crystal	space group	case	method	remark	result
α-Al2O3	R-3c	Ca on Al's site next to Ga on Al's site, charge -1, atom: Ca with 6 O at 2.08 to 2.29 Å, part of the defect	r2SCAN ΔSCF	such values missed their lab check, which had only other elements	core-level Ca 2p binding-energy shift (relative to Ca on Al's site at charge -1) 0.03 eV; initial-state part of the Ca 2p shift (relative to Ca on Al's site at charge -1) 0.02 eV; final-state (screening) part of the Ca 2p shift (relative to Ca on Al's site at charge -1) 0.01 eV
a free-standing (001) film of 6 cation layers cut from antipolar orthorhombic (Pbca) Hf0.5Zr0.5O2	-	indexed on a 10.0 × 5.2 × 5.1 Å cell, Hf and Zr in alternate planes, bare, doped with 1 Ge for Hf per 53 Å² cell, dopants in the second cation layer	r2SCAN+rVV10	not checked against measurements	solution energy (taking up rutile GeO2 and giving off monoclinic HfO2) 0.417 eV per Ge; change on doping in the vacuum-level step (face near the dopants minus far face) 0.98 eV
the reaction HCOOH* → CHOH* + O* on Ru(0001) precovered with 5.9 Cl per nm²	-	1.02 nm² cell	harmonic transition-state theory on optB88-vdW//rev-vdW-DF2	the same calculation in rev-vdW-DF2 missed its lab check on clean surfaces' barriers; any barrier to entering the layer is left out	log10 of the reaction probability per collision from the gas (300 °C, if the layer doesn't block it) -6.6
ruthenium monosilicide (RuSi)	Pm-3m, no. 221	Sc diffusion by exchange with a vacancy, substitutional on the Si site, paired with a Si vacancy, chemical potentials limited by the elemental phases or spontaneous vacancy formation, competing compounds neglected	DFT (r2SCAN)	this method missed its lab check; diffusion in real samples may be far faster	activation energy of diffusion with equilibrium vacancies (Ru-rich) 3.56 eV; activation energy of diffusion with equilibrium vacancies (Si-rich) 3.83 eV
ZrAl3	I4/mmm	D023 structure, in tension along [001], other stresses relaxed	DFT (r2SCAN)	not checked against measurements; in r2SCAN an instability sets in before the peak	engineering tensile strain at the peak stress 17.5 %
amorphous GaZnO_x (Ga/Zn = 1/1)	-	Ga atom (with a share of the trapped electrons; neighbours O at 1.90, 1.91 and 2.09 Å; nearest metal Zn at 2.52 Å; 1.62 Å from the defect) at an O vacancy (charge 0; the missing O was bonded to 2 Ga and 1 Zn; nearest metals Zn at 1.5 Å, Ga at 1.6 Å, Ga at 2.5 Å, Zn at 3.0 Å and Ga at 3.3 Å)	LAK on r2SCAN geometries	such values missed their lab check; a learned potential made the glass; the sign means little, as η is near 1	quadrupole coupling C_Q of ⁷¹Ga -33.0 MHz; field-gradient asymmetry η 0.98
amorphous Ga-Zn oxide (Ga:Zn = 2:1)	-	Ga atom (with a share of the trapped electrons; neighbours O at 1.86, 1.99 and 2.04 Å; nearest metal Zn at 2.56 Å; 3.43 Å from the defect) at interstitial H (charge -1; as a hydroxyl; nearest metals Ga at 2.4 Å, Ga at 2.4 Å, Ga at 2.7 Å, Zn at 2.8 Å and Ga at 3.1 Å)	HSE06 ΔSCF on r2SCAN geometries	not checked against measurements; a learned potential made the glass; metals trap two of the electrons; includes a lasting rearrangement of the glass; without the cell's charged background, about 0.2 eV higher per unit of positive charge	core-level Ga 2p binding-energy shift (relative to its element's mean in the defect-free film) -0.73 eV
gas-phase dissociative electron attachment e⁻ + PtCl2(PMe3) → PtCl(PMe3) + Cl⁻	-	-	PBE0-D3(BJ)//ωB97X-D3(BJ)	not checked against measurements; includes a large, rough spin-orbit shift	thermochemical threshold energy at 0 K -0.05 eV
the reaction TiCpCl3* → TiCpCl2* + Cl* on Al-terminated γ-TiAl(110) precovered with 17.5 Al per nm²	-	1.37 nm² cell	harmonic transition-state theory on r2SCAN+rVV10//rev-vdW-DF2	the same calculation in rev-vdW-DF2 missed its lab check on clean surfaces' barriers; the energy of spin polarization is rev-vdW-DF2's; an adsorbed state may be short-lived; the slab's lower magnetic state isn't used; may be too fast, as any rise to the separated fragments isn't counted	log10 of the forward rate constant in s⁻¹ (200 °C) 11.9; log10 of the forward rate constant in s⁻¹ (300 °C) 12.0; log10 of the forward rate constant in s⁻¹ (400 °C) 12.1
wurtzite aluminium nitride	P63mc, no. 186	pair made of B incorporated on the Al sublattice and B incorporated on the Al sublattice, charge -1, spin 1/2, about C1 symmetry, nucleus: Al with 4 N at 1.89 to 1.94 Å, 2.47 Å from the atom with the most spin	PBEsol on HSE06 geometries	this charge is never the stable one; the isotropic part lacks core polarization	isotropic ²⁷Al hyperfine coupling a -1.01 MHz; axial ²⁷Al hyperfine coupling b (A∥ = a + 2b) 6.20 MHz
aqueous-phase HCl attack cleaving the Sn–N linkage of the SnF3-NHSn(OH)3 cluster representing an oxidized tin nitride surface	-	3 additional explicit water molecules, 1 M preassociated etchant, incoming ligand binds to the metal first	r2SCAN-D4/SMD//B3LYP-D4	this method missed its lab check; includes the metal's uptake of water; the metal may hold too few waters; forms with a further bridge, which can be much lower, were left out	Gibbs energy of the reactant complex relative to the separated reactants (25 °C) -170.5 kJ/mol; Gibbs energy of the first transition state relative to the separated reactants (Sn-Cl forms, 25 °C) -134.7 kJ/mol; Gibbs energy of the intermediate relative to the separated reactants (with the bond whole and a new group other than water on the metal, 25 °C) -221.4 kJ/mol; Gibbs energy of the product complex relative to the separated reactants (25 °C) -226.0 kJ/mol
the reactant complex of the gas-phase ligand exchange Ni(tmeda)Cl2 + SiH3N(CH3)2 → Ni(N(CH3)2)(tmeda)Cl + SiH3Cl	-	triplet; tmeda: tetramethylethylenediamine	PW6B95-D3(BJ)//ωB97X-D3(BJ)	not checked against measurements	enthalpy at 298 K relative to the separated reactants -43.7 kJ/mol
4H-SiC	P63mc	B on Si's site next to Ga on Si's site, 4H polytype, charge -1, spin 1/2, on the hexagonal site of Si and the hexagonal site of Si, about C1 symmetry, nucleus: C with 1 B at 1.67 Å, 2 Si at 1.89 Å and 1 Ga at 2.15 Å, with the most spin	PBEsol on HSE06 geometries	-	isotropic ¹³C hyperfine coupling a 23.3 MHz; axial ¹³C hyperfine coupling b (A∥ = a + 2b) 24.7 MHz; net spin on the atom (in its Voronoi cell) 0.261 electrons
polar orthorhombic (Pca21) HfO2 with Y on 12.5% of the cation sites, Ge on 6.25% of the cation sites and compensating vacancies on 3.12% of the O sites	-	stress-free, one quasi-random Hf26Y4Ge2O62 cell	DFT (r2SCAN)	not checked against measurements	mean optical permittivity 4.52
divanadium nitride (V2N)	P-31m, no. 162	interstitial Li (Li_i) diffusion	PBEsol on r2SCAN geometries	not checked against measurements	migration barrier (in all three dimensions) 1.14 eV; solution energy at the highest saddle (against bulk Li) 4.90 eV
elementary step SiCl4* → SiCl3* + Cl* on the Ni/Si-terminated NiSi(111) surface precovered by 1.9 acac nm⁻²	-	1.54 nm² cell, acac: acetylacetonate	r2SCAN+rVV10//rev-vdW-DF2	the same calculation in rev-vdW-DF2 missed its lab check on clean surfaces' barriers; the barrier may be too low, as DFT didn't follow the whole path	activation barrier from the adsorbed reactant 0.94 eV; energy of the transition state relative to the gas-phase reactant 0.40 eV